Computed values

[r²SCAN] tetragonal CsKHCl (P4mm, tetragonal), neutral cesium monovacancy (V_Cs), 32-atom cell: net spin moment of the cell = 0.999 μB, largest spin moment on one atom = 0.068 μB
[GGA-PBE] tetragonal Zr2GeSiO8 (I-4, tetragonal), zirconium-site yttrium (Y_Zr) (site 1 of 2), 1 in 4: net spin moment of the cell = 0.999 μB, largest spin moment on one atom = 0.074 μB
[GGA-PBEsol] monoclinic KNaTiO3 (C2/c, monoclinic), neutral sodium monovacancy (V_Na), 36-atom cell: net spin moment of the cell = 1 μB, largest spin moment on one atom = 0.123 μB
[GGA-PBEsol] tetragonal BaZrO3 (barium zirconate) (I4/mcm, tetragonal), oxygen-site nitrogen (N_O) (site 1 of 2), 1 in 18: net spin moment of the cell = 1.001 μB, largest spin moment on one atom = 0.491 μB
[GGA-PBEsol] fluorite CdF2 (Fm-3m), neutral F interstitial, 24-atom cell: net spin moment of the cell = 1 μB, largest spin moment on one atom = 0.433 μB
[GGA-PBEsol] tetragonal CdTe (cadmium telluride) (I-4m2, tetragonal), cadmium-site indium (In_Cd), under +0.75% of biaxial strain in the (001) plane, 1 in 16 (remark: doubtful): net spin moment of the cell = 0.500 μB, largest spin moment on one atom = 0.093 μB
[PBEsol+D3(BJ)] layered α-lithium aluminate, oxygen-site phosphorus (P_O), under -0.75% of biaxial strain in the (0001) plane ({111} on the underlying cubic axes), 1 in 14: net spin moment of the cell = 1 μB, largest spin moment on one atom = 0.509 μB
[GGA-PBE] rhombohedral ordered Sn0.2Si0.8C (R3m, rhombohedral), neutral tin monovacancy (V_Sn), 40-atom cell (remark: doubtful: the moment doesn't fit the electron count, so bands are partly filled on this k-mesh): net spin moment of the cell = 1.123 μB, largest spin moment on one atom = 0.349 μB